First-principles data

Q: What does r²SCAN give for Li2Mn5Al3 (R-3m)?
A: The shear modulus G is 53 GPa and the Young's modulus E is 126 GPa.

Q: What does r²SCAN give for Mn6PbSn (P-6m2)?
A: The shear modulus G is 37 GPa and the Young's modulus E is 94 GPa.

Q: What does r2SCAN+U give for SrAcFeTaO6 (P-1)?
A: The shear modulus G is 55 GPa and the Young's modulus E is 148 GPa.

Task: estimate the r2SCAN+U+rVV10 result for K2VO(SeO4)2 (Cc).
Answer: shear modulus G 31 GPa and Young's modulus E 78 GPa

Task: estimate the r²SCAN result for ThCoC (P42/mmc).
Answer: shear modulus G 44 GPa and Young's modulus E 120 GPa

Task: estimate the r²SCAN result for Mn2AlGe (P4/mmm).
Answer: shear modulus G 70 GPa and Young's modulus E 170 GPa

Task: estimate the r²SCAN result for AcMnN2 (I-42d).
Answer: shear modulus G 40 GPa and Young's modulus E 109 GPa

Q: What does r²SCAN give for TaSiAs (P4/nmm)?
A: The shear modulus G is 109 GPa and the Young's modulus E is 269 GPa.

Task: estimate the r²SCAN result for VGa3Sn (R-3m).
Answer: shear modulus G 65 GPa and Young's modulus E 155 GPa

Task: estimate the r²SCAN result for Be3NiO5 (Cmc21).
Answer: shear modulus G 140 GPa and Young's modulus E 346 GPa

Task: estimate the r2SCAN+rVV10 result for Al2SbAs (P-4m2).
Answer: shear modulus G 38 GPa and Young's modulus E 95 GPa

Q: What does r²SCAN give for YAl(BO3)2 (P63/m)?
A: The shear modulus G is 65 GPa and the Young's modulus E is 174 GPa.

Task: estimate the r²SCAN result for LiFe3Ni3SiP3 (P-6m2).
Answer: shear modulus G 79 GPa and Young's modulus E 200 GPa

Q: What does r²SCAN give for BaSi2As2 (P42mc)?
A: The shear modulus G is 38 GPa and the Young's modulus E is 92 GPa.

Task: estimate the r2SCAN+rVV10 result for AlSi5B23 (P1).
Answer: shear modulus G 134 GPa and Young's modulus E 319 GPa

Q: What does r²SCAN give for PdPtZn2 (P4/mmm)?
A: The shear modulus G is 68 GPa and the Young's modulus E is 181 GPa.